1. HNMe2 adsorbed on Ge(100)-(2×1), with one H on each dimer atom, coverage 0.78 per nm², intact: r²SCAN+rVV10 shortest nonbonded distance from adsorbate H to surface Ge 3.03 Å
2. MeNH2 adsorbed on Si0.5Ge0.5(100)-(2×1), with one H on each dimer atom, coverage 0.82 per nm², intact: r²SCAN+rVV10 (remark: one random arrangement of the alloy) shortest nonbonded distance from adsorbate H to surface Ge 3.02 Å, largest change in C-H bond length on adsorption -0.008 Å, largest change in N-H bond length on adsorption 0.002 Å, largest change in C-N bond length on adsorption 0.001 Å